First-principles data

At the DFT (PBEsol) level, the (11-20) surface plane of Ti2NO (No. 166) (t_film = 4.5 Å) shows a work function φ of 3.36 eV. At the DFT-LDA level, the (11-20) surface plane of TiP (No. 194) (t_film = 6.9 Å) shows a work function φ of 4.62 eV.